| Formula | Symmetry | System | Theory | Remark | Calculated photon energy of the first bright exciton (counted from G0W0's gap) [eV] |
|---|---|---|---|---|---|
| NaDy2NbO6 | P21/c | gap: G0W0 | the Bethe-Salpeter equation (on r²SCAN's bands, from G0W0's gap) | 4f levels left out | 4.80 |
| orthorhombic Cl3HgK | Pnma, orthorhombic | gap: G0W0 | the Bethe-Salpeter equation (on r²SCAN's bands, from G0W0's gap) | - | 4.16 |
| rhombohedral O3SbSr | R-3, rhombohedral | gap: G0W0 | the Bethe-Salpeter equation (on r²SCAN's bands, from G0W0's gap) | - | 3.05 |
| rhombohedral Be5F24HgK9Na3 | R3, rhombohedral | gap: G0W0 | the Bethe-Salpeter equation (on r²SCAN's bands, from G0W0's gap) | - | 7.66 |
| monoclinic Cs2InNa3O4 | P21/c, monoclinic | - | the Bethe-Salpeter equation (on r²SCAN's bands, from G0W0's gap) | - | 3.92 |
| tetragonal Ba2FO4RbSi | I4/mcm, tetragonal | gap: G0W0 | the Bethe-Salpeter equation (on r²SCAN's bands, from G0W0's gap) | - | 6.72 |